KInS2 (R-3m): theory against experiment

Lattice constant a. Calculations give 3.937 Å with PBE, 3.877 Å with PBEsol and 3.901 Å with r2SCAN. Measurements give 3.875 Å (α-NaFeO2 type, normal conditions, quenched high-pressure phase).

Lattice constant c. Calculations give 21.98 Å with PBE, 21.86 Å with r2SCAN and 21.66 Å with PBEsol. In the lab it is 21.794 Å (α-NaFeO2 type, normal conditions, quenched high-pressure phase).